Simulation summary

We ran r²SCAN on Ac2O2Te [I4/mmm] and found that its ΔHf is -3.28 eV atom⁻¹.